Crystal, Symmetry, System, Theory, Remark, Result
ZrPb₂GeO₆, "Amm2, orthorhombic", "Amm2-type order, 50% pairs of dissimilar atoms", LAK, -, directionally averaged hole effective mass (harmonic mean) 0.578 m₀
SnSiO₄, "P2₁, monoclinic", -, r2SCAN, -, directionally averaged hole effective mass (harmonic mean) 4.572 m₀
chalcopyrite MgSiAs₂, "I4̄2d, tetragonal", -, PBEsol, -, directionally averaged hole effective mass (harmonic mean) 0.220 m₀
Al₆GaYN₈, "C2/m, monoclinic", -, PBE, -, directionally averaged hole effective mass (harmonic mean) 0.516 m₀
AlGaO3, R-3, "+3% biaxial strain in the (0001) plane, other dimensions held", PBEsol, -, directionally averaged hole effective mass (harmonic mean) 1.549 m₀; half-trace of the in-plane stress tensor (compression negative) 15.43 GPa
PX-phase TiPbO₃, -, under biaxial strain of -1.5% in the (110) plane, r2SCAN, -, directionally averaged hole effective mass (harmonic mean) 1.250 m₀
AlNa₃CSe, "Ima2, orthorhombic", under biaxial strain of +2% in the (001) plane, PBEsol, -, directionally averaged hole effective mass (harmonic mean) 1.747 m₀; ΔE vs. the undeformed cell 2.431 meV per atom; half-trace of the in-plane stress tensor (compression negative) 1.038 GPa
SiO2, P6222, at 10 GPa, TPSS, doubtful, directionally averaged hole effective mass (harmonic mean) 2.268 m₀
AlGa₃N₄, "Pm, monoclinic", at 4 GPa, LDA, -, directionally averaged hole effective mass (harmonic mean) 0.616 m₀
Ta₂ScYO₈, "P2, monoclinic", under biaxial strain of +0.8% in the (001) plane, GLLB-SC, doubtful, directionally averaged hole effective mass (harmonic mean) 3.113 m₀
Sn₂HfS₃Se₃, "P3m1, trigonal", -, rev-vdW-DF2, -, directionally averaged hole effective mass (harmonic mean) 0.279 m₀
GaSc₂YN₄, "P2/m, monoclinic", -, PBE, -, directionally averaged hole effective mass (harmonic mean) 0.351 m₀